Calculated properties

amorphous InGaZnO4 (cooled at 3 K/ps), O atom (bonded to 1 In, 1 Ga and 2 Zn at 1.91 to 2.13 Å), defect-free, quenched sample 1
functional: HSE06 on r2SCAN geometries
remark: such values missed their lab check; a learned potential made the glass
nuclear quadrupole coupling constant C_Q of ¹⁷O: -2.91 MHz